* InScO3 in R32: SevenNet-l3i5 (machine-learned potential) (remark: without LO-TO splitting) highest-frequency Γ mode without LO–TO splitting 588 cm-1
* CrW$_{2}$N$_{3}$ in P-6m2, No. 187: SevenNet-l3i5 (machine-learned potential) (remark: not the ground state; without LO-TO splitting) highest-frequency Γ mode without LO–TO splitting 497 cm-1
* BeSO$_{4}$ (beryllium sulfate) in I-4, No. 82: DFT (r2SCAN) E$_{form}$ -2.0 eV/atom [experiment: formation enthalpy = -288.05 kcal/mol (α, 298 K)]
* SnTiPb$_{2}$O$_{6}$ in Pmm2, No. 25: DFT (PBE) electron effective mass m* 0.58 m_e